GGA-PBEsol predicts that Ti6AlGa2N3 (C2/c) has a B0 of 165 GPa.